LuCuGa (space group P6₃/mmc)
functional: PBEsol
ΔEf: -0.5 eV per atom